Calculated properties

## one O2 molecule on free-standing graphene with a divacancy whose 4 rim atoms are replaced by O, in its physisorption well
HSE06-D3(BJ) on r2SCAN+rVV10 geometries results
net spin moment: 2 μ_B

## interstitial hydrogen near the 4H-SiC(11-20)/SiO2 interface, 2.2 Å deep in the amorphous SiO2 measured from interface #1, number of O bonds 1 for charge +1 e and 1 for charge -1 e
DFT-HSE06 results
remark: one site in one model; the defect moves or rebonds away from this site; its depth differs with its charge
total spin magnetisation in charge state +1: 0.00 μ_B
closest-neighbor bond length of the H atom, to O, charge state +1: 0.965 Å
IAO partial charge on H (charge state +1): 0.41 e